[r2SCAN] Sr₂CdAs₂ [Cmc2₁]: E_f = -1.15 eV per atom
[HSE06] calcium stannate [R-3]: E_f = -2.30 eV per atom
[r2SCAN+rVV10] kesterite Ag₂ZnGeS₄: E_f = -0.47 eV per atom; vs expt.: Ag2ZnGeS4 (phase not stated): formation enthalpy -449.2 kJ/mol (298.15 K, from equilibrium with GeS, GeS2 and ZnS, extrapolated from about 500 K, EMF of galvanic cells)
[r2SCAN] wolframite-type ScTaO4 [P2/c]: E_f = -3.48 eV per atom
[r2SCAN] Y2Zn3 [Immm]: E_f = -0.35 eV per atom
[r2SCAN] Ta₂NbC₂ [C2/c]: E_f = -0.65 eV per atom
[r2SCAN+rVV10] Ta₅WSe₂ [P4mm], spin-restricted: E_f = -0.39 eV per atom
[r2SCAN+rVV10] Hf3Ni3Sb4 [I-43d]: E_f = -0.63 eV per atom
[r2SCAN] niobium pentoxide [Cmmm]: E_f = -2.86 eV per atom; vs expt.: Nb2O5 (phase not stated): formation enthalpy -463.2 kcal/mol (298 K)
[r2SCAN+rVV10] Cd₂GeSe₄ [I-42m]: E_f = -0.54 eV per atom
[r2SCAN] MnSn [P6/mmm]: E_f = -0.04 eV per atom
[r2SCAN+rVV10] Y₂Bi₂O [C2/m]: E_f = -1.86 eV per atom
[r2SCAN] Mg2Cd5In5 [C2/m]: E_f = -0.02 eV per atom
[r2SCAN] CuInCr₄Te₈ [F-43m]: E_f = -0.43 eV per atom
[HSE06] Nd3GaTe2 [Immm]: E_f = -1.39 eV per atom
[r2SCAN] BaAs₈ [P-1]: E_f = -0.36 eV per atom
[r2SCAN] Tc12Fe17 [I-43m]: E_f = 0.16 eV per atom
[HSEsol] magnesium tantalate [P4₂/mnm]: E_f = -3.04 eV per atom
[r2SCAN] Cu₂CdO₄ [I4₁/a]: E_f = -0.87 eV per atom
[r2SCAN] Sr₃UN₄ [Fmm2]: E_f = -1.26 eV per atom
[r2SCAN] ScHf3Si4 [Pm]: E_f = -0.85 eV per atom
[r2SCAN+rVV10] MgRhBi [Cmcm]: E_f = -0.29 eV per atom
[r2SCAN+rVV10] CuPt-ordered Ga₀.₅Al₀.₅As [R3m]: E_f = -0.52 eV per atom
[r2SCAN] MnNi4Zn3 [R-3m]: E_f = -0.25 eV per atom